DFT results

We ran r2SCAN on a neutral C_Ge center (site 3 of 3) in C1 Ge5 Si6 (P1, triclinic) (36-atom supercell) and found that its mean outward shift of the defect site's first shell of neighbours is -0.343 Å and its largest shift of a host atom is 0.365 Å.
We ran r2SCAN on a neutral Vac_Ga center (site 5 of 5) in Al1 As2 Ga5 N4 (Cm, monoclinic) (36-atom supercell) and found that its mean outward shift of the defect site's first shell of neighbours is 0.409 Å and its largest shift of a host atom is 0.446 Å.
When a neutral Vac_Pt center (site 1 of 3) in Ba2Pt4Ga3Sn intermetallic (P-4m2, tetragonal) (30-atom supercell) is calculated with r2SCAN, the mean outward shift of the defect site's first shell of neighbours is 0.027 Å and the largest shift of a host atom is 0.117 Å.
We ran r2SCAN on a neutral Vac_Na center (site 1 of 2) in sodium manganese tin selenide (Na2MnSnSe4) (P-4, tetragonal) (32-atom supercell) and found that its mean outward shift of the defect site's first shell of neighbours is -0.221 Å and its largest shift of a host atom is 0.562 Å.
When a neutral Vac_P center in rubidium sodium copper phosphide (RbNaCuP) (P2_1/m, monoclinic) (32-atom supercell) is calculated with r2SCAN, the mean outward shift of the defect site's first shell of neighbours is -0.060 Å and the largest shift of a host atom is 0.364 Å.
When a neutral Cl vacancy in Rb2AgBr3Cl (Amm2) (28-atom cell) is calculated with r2SCAN, the mean outward shift of the defect site's first shell of neighbours is 0.324 Å and the largest shift of a host atom is 0.427 Å.
When a neutral Vac_Sn center in cesium tin oxide (Cs2Sn2O3) (R-3m, rhombohedral) (28-atom supercell) is calculated with r2SCAN, the mean outward shift of the defect site's first shell of neighbours is 0.360 Å and the largest shift of a host atom is 0.434 Å.
When a neutral Vac_O center (site 2 of 2) in manganese tungsten oxide (Mn3WO6) (R3, rhombohedral) (40-atom supercell) is calculated with HSE06, the mean outward shift of the defect site's first shell of neighbours is -0.049 Å and the largest shift of a host atom is 0.172 Å.
When a neutral Vac_Tl center (site 1 of 3) in Sr5Tl3 intermetallic (Fmmm, orthorhombic) (32-atom supercell) is calculated with r2SCAN, the mean outward shift of the defect site's first shell of neighbours is 0.111 Å and the largest shift of a host atom is 0.127 Å.
When a neutral Sb_Cu center in europium copper antimonide (EuCuSb) (P6_3/mmc, hexagonal) (24-atom supercell) is calculated with PBEsol, the mean outward shift of the defect site's first shell of neighbours is 0.303 Å and the largest shift of a host atom is 0.303 Å.
When a neutral Vac_Ba center (next to 2 Br, 2 Sb and 2 Se) in Ba4 Br1 Sb1 Se2 (I4/mmm, tetragonal) (32-atom supercell) is calculated with PBEsol, the mean outward shift of the defect site's first shell of neighbours is 0.136 Å and the largest shift of a host atom is 0.312 Å.
We ran r2SCAN on a neutral Al-on-In antisite (site 1 of 2) in InGa2AlP4 (Amm2) (32-atom cell) and found that its mean outward shift of the defect site's first shell of neighbours is -0.136 Å and its largest shift of a host atom is 0.141 Å.
We ran r2SCAN on a neutral Vac_Pt center in Y5Rh2Pt intermetallic (Fmmm, orthorhombic) (32-atom supercell) and found that its mean outward shift of the defect site's first shell of neighbours is 0.084 Å and its largest shift of a host atom is 0.146 Å.
When a neutral Cs-on-Sr antisite in Cs2Sr2AsSb (P4mm) (24-atom cell) is calculated with r2SCAN, the mean outward shift of the defect site's first shell of neighbours is 0.238 Å and the largest shift of a host atom is 0.378 Å.
We ran r2SCAN on a neutral La_Cu center (9-fold site) in La3Cu4Zn7 intermetallic (C2/m, monoclinic) (28-atom supercell) and found that its mean outward shift of the defect site's first shell of neighbours is 0.268 Å and its largest shift of a host atom is 1.039 Å.
We ran r2SCAN on a neutral Vac_Pt center in SrScPt2In intermetallic (I-4m2, tetragonal) (25-atom supercell) and found that its mean outward shift of the defect site's first shell of neighbours is 0.045 Å and its largest shift of a host atom is 0.141 Å.
We ran r2SCAN on a neutral Vac_As center (next to 2 Al and 2 In) in ordered In0.75Al0.25As (Amm2, orthorhombic) (32-atom supercell) and found that its mean outward shift of the defect site's first shell of neighbours is -0.076 Å and its largest shift of a host atom is 0.558 Å.
When a neutral Vac_Se center in As2 Se6 Sn3 (P-3, trigonal) (33-atom supercell) is calculated with r2SCAN, the mean outward shift of the defect site's first shell of neighbours is -0.830 Å and the largest shift of a host atom is 0.959 Å.
When a neutral Vac_Ti center in silver copper titanium sulfide (Ag2CuTiS4) (I-42m, tetragonal) (40-atom supercell) is calculated with r2SCAN, the mean outward shift of the defect site's first shell of neighbours is -0.378 Å and the largest shift of a host atom is 0.435 Å.
We ran r2SCAN on a neutral Vac_Cu center (next to 3 Co and 9 Cu) in CoNiCu2 intermetallic (P3m1, trigonal) (36-atom supercell) and found that its mean outward shift of the defect site's first shell of neighbours is -0.027 Å and its largest shift of a host atom is 0.035 Å.
We ran r2SCAN on a neutral Se vacancy (next to 2 Cr and 1 Sn) in Sn2Cr3Se8 (C2/m) (26-atom cell) and found that its mean outward shift of the defect site's first shell of neighbours is -0.212 Å and its largest shift of a host atom is 1.744 Å.
We ran r2SCAN on a neutral Vac_Ga center (site 1 of 2) in Al1 As2 Ga3 P2 (Fmm2, orthorhombic) (32-atom supercell) and found that its mean outward shift of the defect site's first shell of neighbours is -0.105 Å and its largest shift of a host atom is 0.242 Å.
We ran r²SCAN+rVV10 on a neutral Vac_S center (site 1 of 4) in Mo1 Nb1 S2 Se2 (Pm, monoclinic) (24-atom supercell) and found that its mean outward shift of the defect site's first shell of neighbours is 0.002 Å and its largest shift of a host atom is 0.088 Å.
We ran r²SCAN+D3(BJ) on a neutral Vac_Se center (site 2 of 4) in Ga8 S3 Se4 Te1 (P3m1, trigonal) (48-atom supercell) and found that its mean outward shift of the defect site's first shell of neighbours is -0.315 Å and its largest shift of a host atom is 0.319 Å.